Computed values

compound, case, method, remark, result
gas-phase reaction Rh(MeCp)(chd) → Rh(chd) + MeCp, "chd: 1,3-cyclohexadiene", r2SCAN-D4//PBE0-D3(BJ), not checked against measurements; a structure keeps a stray imaginary mode, reaction enthalpy at 298 K 436.6 kJ/mol
the gas-phase reaction Mo(CO)5 + Si(OH)(OSiH3)3 → MoH(OSi(OSiH3)3)(CO)5, second reactant: a molecular model of a lone silanol; surface modeled: silica, ωB97X-D3(BJ), -, "activation entropy at 298 K and 1 bar (from separated reactants, singlet path) -196.9 J/(mol K); zero-point contribution to the activation enthalpy (from separated reactants, singlet path) -9.5 kJ/mol"